According to LAK on r2SCAN geometries, an O atom (bonded to 2 In and 1 Ga; 3.91 Å from the defect) at interstitial H (charge -1; as a hydroxyl; nearest metals In at 2.6 Å, In at 2.6 Å, Ga at 2.6 Å, In at 3.0 Å and In at 3.1 Å) in amorphous In-Ga-Zn oxide (In:Ga:Zn = 2:1:1) (remark: such values missed their lab check; a learned potential made the glass; it may ionize in a larger cell; metals trap two of the electrons, and in HSE06 such forms are almost never as stable as charge +1; includes a lasting rearrangement of the glass) has a ¹⁷O NMR quadrupolar coupling parameter C_Q of 4.36 MHz. At the r2SCAN+rVV10 level, a Ru atom (in C12H13Ru; bonded to 8 C, and to 3 Ru of the surface) of reacted (benzene)(1,3-cyclohexadiene)ruthenium (split into C12H13Ru (on Ru) and H (on Ru)) on adsorbate-free Ru(0001) (surface concentration Γ = 0.99 nm⁻²) (remark: other products may be lower) shows a length of the shortest ruthenium–carbon bond of 2.18 Å, a longest Ru–C bond length of 2.39 Å, a shortest bond length Ru-Ru (to the surface) of 2.76 Å, a longest bond length Ru-Ru (to the surface) of 2.92 Å and a z coordinate relative to the highest non-hydrogen atom of the slab without adsorbate of 2.4 Å. According to r2SCAN + Boltzmann transport with a constant mean free path, Pd3Bi2S2 (I213) (r2SCAN structure) (remark: this method missed its lab check) has an initial slope dρ_H/dB of the ordinary Hall resistivity at 295 K (negative if electron-like) of 4.84 ×10⁻¹⁰ m³/C. According to r2SCAN, an H atom (neighbours Ga at 1.56 Å (which has 3 O), Ga at 1.95 Å (3 O); nearest O at 2.52 and 2.66 Å) at an O vacancy holding one H (charge 0; as H on metal; the missing O was bonded to 2 Ga and 1 Zn; nearest metals Ga at 1.7 Å, Zn at 1.9 Å, Ga at 1.9 Å, Ga at 2.9 Å and Zn at 3.5 Å) in a-InGaZnO (In:Ga:Zn = 1:3:2) (remark: not checked against measurements; a learned potential made the glass; this form is never the stable one in HSE06) has a ¹H Fermi contact hyperfine coupling of 111 MHz, a ¹H A-tensor principal value (smallest by absolute value) of 103 MHz, an intermediate-magnitude principal value of the ¹H hyperfine tensor of 105 MHz and a ¹H hyperfine coupling tensor principal component (largest in magnitude) of 125 MHz. According to HSE06 on r2SCAN geometries, an O atom (bonded to 4 In; 3.40 Å from the defect) at an O vacancy holding one H (charge +1; as H on metal; the missing O was bonded to 4 In; nearest metals In at 2.2 Å, In at 2.3 Å, In at 2.5 Å, In at 2.7 Å and Zn at 2.9 Å) in amorphous oxide of In and Zn in the atomic ratio 5:1 (remark: such values missed their lab check; a learned potential made the glass; the sign means little, as η is near 1) has a ¹⁷O NMR quadrupolar coupling parameter C_Q of -3.05 MHz. At the rev-vdW-DF2 level, the reaction CH3CN* → CH2CN* + H* on Ni/Si-terminated NiSi(111) (remark: this method missed its lab check) shows a reaction barrier measured from the adsorbed reactant of 1.08 eV and an E_TS − E(gas-phase reactant) of -0.81 eV. At the ωB97M-V/SMD//B3LYP-D4 with no outer waters level, the aqueous-phase transformation of octahedral [GaF(OH)(H2O)4]⁺ (S = 0) into trigonal bipyramidal [GaF(OH)(H2O)3]⁺ (S = 0) (water in the balanced reaction taken as liquid) (remark: not checked against measurements) shows a standard Gibbs energy difference (products − reactants) at 25 °C of 12.0 kJ mol⁻¹. According to rev-vdW-DF2, the reaction CN* → C* + N* on Si-terminated C49-TiSi2(021) (axes a < c < b) (remark: not checked against measurements) has a ΔE_r (each adsorbed species calculated separately) of -1.27 eV.